We ran r²SCAN+rVV10 on the band of the C-C stretch of CH2 bonded to C and Ru (mixed with the umbrella of CH3 bonded to C; scissor of CH2 bonded to C and Ru; the higher in wavenumber of 2 such; one mode per cell) at the reacting site after the step Ru(dmbd)(CO)3 → Ru(dmbd)(CO)2* + CO (dmbd = 2,3-dimethylbutadiene) on β-Si3N4(0001) with 6.0 NH2 and 6.0 NH per nm² (1.5 nm² cell) (remark: not checked against measurements; the product may have lower forms) and found that its infrared intensity (per cell, field normal to the surface) is 0.1 km/mol.